Computed values

Within DFT-HSE06, N<sub>i</sub><sup>0</sup> in Ta<sub>4</sub>AlS<sub>8</sub> in I-4m2, no. 119 (26-atom cell, from the pure elements) (remark: doubtful: it includes the strain energy of another functional's geometry) is found to have a formation energy of 1.72 eV. A neutral S vacancy (6-fold site) in La6YS8 in I4/mmm (30-atom cell, from the pure elements) was studied in TM (remark: doubtful: it includes the strain energy of another functional's geometry), where its formation energy equals 5.03 eV.